* film of monoclinic LaNbO4(110) on monoclinic BiVO4(11-1): r2SCAN+rVV10 with HSE06 band edges valence band offset Ev(LaNbO4) − Ev(BiVO4) -0.855 eV, conduction band offset Ec(LaNbO4) − Ec(BiVO4) 1.27 eV
* Pmn21 Cu2CdSiS4(110) on P63mc ZnO(10-10): r2SCAN+rVV10 with HSE06 band edges valence band offset Ev(Cu2CdSiS4) − Ev(ZnO) 1.04 eV, conduction band offset Ec(Cu2CdSiS4) − Ec(ZnO) 0.877 eV
* film of pyroxene-type BiGaO3(100) on rhombohedral Al2O3(01-12): r2SCAN+rVV10 with HSE06 band edges valence band offset Ev(BiGaO3) − Ev(Al2O3) 0.413 eV, conduction band offset Ec(BiGaO3) − Ec(Al2O3) -4.84 eV
* film of cubic NaBr(100) on cubic Ge(100): r2SCAN+rVV10 with HSE06 band edges valence band offset Ev(NaBr) − Ev(Ge) -3.31 eV, conduction band offset Ec(NaBr) − Ec(Ge) 1.36 eV
* film of cubic AgBr(100) on cubic BaO(100), lattice match 2: r2SCAN+rVV10 with HSE06 band edges valence band offset Ev(AgBr) − Ev(BaO) 0.0840 eV, conduction band offset Ec(AgBr) − Ec(BaO) -1.20 eV
* film of monoclinic CuNbO3(110) on cubic PbSe(110): r2SCAN+rVV10 with HSE06 band edges valence band offset Ev(CuNbO3) − Ev(PbSe) -1.19 eV, conduction band offset Ec(CuNbO3) − Ec(PbSe) 0.739 eV
* film of cubic Mg2Ge(110) on tetragonal CuInSe2(101): r2SCAN+rVV10 with HSE06 band edges valence band offset Ev(Mg2Ge) − Ev(CuInSe2) 0.807 eV, conduction band offset Ec(Mg2Ge) − Ec(CuInSe2) 0.486 eV
* film of orthorhombic SrCaSn(100) on hexagonal AlN(10-10): r2SCAN+rVV10 with HSE06 band edges valence band offset Ev(SrCaSn) − Ev(AlN) 3.57 eV, conduction band offset Ec(SrCaSn) − Ec(AlN) -1.45 eV
* P42/mnm TiO2(110) on F-43m BAs(111)B: r2SCAN+rVV10 with HSE06 band edges valence band offset Ev(TiO2) − Ev(BAs) -2.87 eV, conduction band offset Ec(TiO2) − Ec(BAs) -1.25 eV
* I-42m Cu2WS4(001) on I41/a SrWO4(001): r2SCAN+rVV10 with HSE06 band edges valence band offset Ev(Cu2WS4) − Ev(SrWO4) 1.46 eV, conduction band offset Ec(Cu2WS4) − Ec(SrWO4) -2.19 eV
* I4/mmm Bi2O2Te(103) on F-43m AlAs(110): r2SCAN+rVV10 with HSE06 band edges valence band offset Ev(Bi2O2Te) − Ev(AlAs) 0.398 eV, conduction band offset Ec(Bi2O2Te) − Ec(AlAs) -1.38 eV
* film of cubic NaBr(100) on orthorhombic CsPbBr3(010): r2SCAN+rVV10 with HSE06 band edges valence band offset Ev(NaBr) − Ev(CsPbBr3) -1.50 eV, conduction band offset Ec(NaBr) − Ec(CsPbBr3) 2.17 eV
* film of benitoite-type BaTiSi3O9(0001) on cubic K2O(111): r2SCAN+rVV10 with HSE06 band edges valence band offset Ev(BaTiSi3O9) − Ev(K2O) -3.61 eV, conduction band offset Ec(BaTiSi3O9) − Ec(K2O) -1.76 eV
* F-43m GaAs(110) on Pnma SrTa2O6(100): r2SCAN+rVV10 with HSE06 band edges valence band offset Ev(GaAs) − Ev(SrTa2O6) 4.40 eV, conduction band offset Ec(GaAs) − Ec(SrTa2O6) 0.905 eV
* film of hexagonal MoSe2(0001) on hexagonal ZnO(0001)A: r2SCAN+rVV10 with HSE06 band edges valence band offset Ev(MoSe2) − Ev(ZnO) 0.334 eV, conduction band offset Ec(MoSe2) − Ec(ZnO) -0.786 eV
* film of cubic ZnGa2O4(111) on hexagonal MoTe2(0001): r2SCAN+rVV10 with HSE06 band edges valence band offset Ev(ZnGa2O4) − Ev(MoTe2) -0.854 eV, conduction band offset Ec(ZnGa2O4) − Ec(MoTe2) 2.36 eV
* film of tetragonal BaMoO4(001) on cubic Cu3VS4(100), lattice match 2: r2SCAN+rVV10 with HSE06 band edges valence band offset Ev(BaMoO4) − Ev(Cu3VS4) -2.89 eV, conduction band offset Ec(BaMoO4) − Ec(Cu3VS4) 0.635 eV
* film of cubic CuBr(110) on rocksaline MgMoN2(10-12): r2SCAN+rVV10 with HSE06 band edges valence band offset Ev(CuBr) − Ev(MgMoN2) -1.05 eV, conduction band offset Ec(CuBr) − Ec(MgMoN2) -0.146 eV
* film of orthorhombic CaTiO3(010) on cubic SrTiO3(100): r2SCAN+rVV10 with HSE06 band edges valence band offset Ev(CaTiO3) − Ev(SrTiO3) -0.400 eV, conduction band offset Ec(CaTiO3) − Ec(SrTiO3) 0.191 eV
* Pnma La2TiO5(001) on Cmcm Gd3NbO7(100): r2SCAN+rVV10 with HSE06 band edges (remark: 4f levels left out) valence band offset Ev(La2TiO5) − Ev(Gd3NbO7) 0.572 eV, conduction band offset Ec(La2TiO5) − Ec(Gd3NbO7) 1.41 eV
* film of cubic CaO(100) on cubic ZnSe(110): r2SCAN+rVV10 with HSE06 band edges valence band offset Ev(CaO) − Ev(ZnSe) -0.485 eV, conduction band offset Ec(CaO) − Ec(ZnSe) 2.49 eV
* film of trigonal MgO2H2(0001) on rhombohedral B6P(0001), lattice match 2: r2SCAN+rVV10 with HSE06 band edges valence band offset Ev(MgO2H2) − Ev(B6P) 1.01 eV, conduction band offset Ec(MgO2H2) − Ec(B6P) 4.35 eV
* F-43m BeS(110) on Pnma Sr3SiO(100): r2SCAN+rVV10 with HSE06 band edges valence band offset Ev(BeS) − Ev(Sr3SiO) -3.61 eV, conduction band offset Ec(BeS) − Ec(Sr3SiO) -0.210 eV
* Pa-3 PtP2(110) on F-43m GaN(110): r2SCAN+rVV10 with HSE06 band edges valence band offset Ev(PtP2) − Ev(GaN) 1.37 eV, conduction band offset Ec(PtP2) − Ec(GaN) 0.125 eV
* film of cubic La2Hf2O7(110) on rhombohedral GeTe(11-20), lattice match 2: r2SCAN+rVV10 with HSE06 band edges valence band offset Ev(La2Hf2O7) − Ev(GeTe) -3.34 eV, conduction band offset Ec(La2Hf2O7) − Ec(GeTe) 1.86 eV
* film of orthorhombic P(010) on cubic Si(110), lattice match 3: r2SCAN+rVV10 with HSE06 band edges valence band offset Ev(P) − Ev(Si) 1.15 eV, conduction band offset Ec(P) − Ec(Si) 0.423 eV
* film of orthorhombic Ca2Si(100) on tetragonal Ba2SnO4(001): r2SCAN+rVV10 with HSE06 band edges valence band offset Ev(Ca2Si) − Ev(Ba2SnO4) 4.18 eV, conduction band offset Ec(Ca2Si) − Ec(Ba2SnO4) 0.432 eV
* film of cubic AlP(111)B on rhombohedral CdCl2(0001), lattice match 2: r2SCAN+rVV10 with HSE06 band edges valence band offset Ev(AlP) − Ev(CdCl2) 4.02 eV, conduction band offset Ec(AlP) − Ec(CdCl2) 1.42 eV
* film of orthorhombic Sr2Ta2O7(010) on monoclinic Gd3BiO3(100): r2SCAN+rVV10 with HSE06 band edges (remark: 4f levels left out) valence band offset Ev(Sr2Ta2O7) − Ev(Gd3BiO3) -4.81 eV, conduction band offset Ec(Sr2Ta2O7) − Ec(Gd3BiO3) -1.07 eV
* film of tetragonal Ga2AsP(112) [zincblende (110)] on γ-Bi2MoO6(100): r2SCAN+rVV10 with HSE06 band edges valence band offset Ev(Ga2AsP) − Ev(Bi2MoO6) 2.59 eV, conduction band offset Ec(Ga2AsP) − Ec(Bi2MoO6) 1.31 eV
* film of cubic CsPbBr3(110) on cubic NbRuSb(110): r2SCAN+rVV10 with HSE06 band edges valence band offset Ev(CsPbBr3) − Ev(NbRuSb) -0.105 eV, conduction band offset Ec(CsPbBr3) − Ec(NbRuSb) -0.0759 eV
* film of tetragonal BaHfN2(001) on orthorhombic Sr2Nb2O7(010): r2SCAN+rVV10 with HSE06 band edges valence band offset Ev(BaHfN2) − Ev(Sr2Nb2O7) 3.45 eV, conduction band offset Ec(BaHfN2) − Ec(Sr2Nb2O7) 1.54 eV